Compound; Space group; Method; Computed band-gap energy [eV]
orthorhombic ordered CdS0.75Te0.25; Pmn21, orthorhombic; HISS; 2.3
orthorhombic Ba3SrAsBiO; Imm2, orthorhombic; DFT-HSE06; 1.0